Calculated properties

Q: What does HSE06 give for NpP2O6F2 [C2/m]?
A: The calculated bandgap energy is 3.66 eV.

In the lab, Ge2Na4PbS6 (monoclinic) shows a band gap of 2.43 eV.
Q: What does r²SCAN give for Ge2Na4PbS6 [C2, monoclinic]?
A: The calculated bandgap energy is 2.36 eV.

Q: What does HSE06 give for Cl8Ga2Ge [C2/m, monoclinic]?
A: The calculated bandgap energy is 4.58 eV.

Task: estimate the r²SCAN result for CaAg2Zn3 [P6/mmm].
Answer: calculated bandgap energy 0.00 eV

Task: estimate the r2SCAN+U result for Mg8Mn3O11 [R-3m, rhombohedral].
Answer: calculated bandgap energy 3.27 eV

Q: What does HSE06 give for Cs3CaCd2Br9 [P-3m1]?
A: The calculated bandgap energy is 3.24 eV.

Q: What does HSE06 give for C6H4N2O6 [P21/c, monoclinic]?
A: The calculated bandgap energy is 3.22 eV.

Task: estimate the r²SCAN result for Pt3Sc2Zn2 [C2/m, monoclinic].
Answer: calculated bandgap energy 0.00 eV

Task: estimate the HSE06 result for MnVF4 [Cmmm].
Answer: calculated bandgap energy 3.02 eV

Q: What does HSE06 give for Na4LiCl5 [C2/m]?
A: The calculated bandgap energy is 6.69 eV.

Q: What does r2SCAN+rVV10 give for Bi8Ca4Ni3 [P-4m2, tetragonal]?
A: The calculated bandgap energy is 0.00 eV.

Task: estimate the HSE06 result for Ag2AsMgS4 [I-4, tetragonal].
Answer: calculated bandgap energy 0.05 eV

Task: estimate the r²SCAN result for InNi9Y2 [Cmmm, orthorhombic].
Answer: calculated bandgap energy 0.00 eV

Q: What does r²SCAN give for Rh3RuV2 [P2/m, monoclinic]?
A: The calculated bandgap energy is 0.00 eV.

Q: What does HSE06 give for FePtSb2Ti2 [I-42d, tetragonal]?
A: The calculated bandgap energy is 1.60 eV.

Task: estimate the r²SCAN result for SrNi4As2 [Cmmm].
Answer: calculated bandgap energy 0.00 eV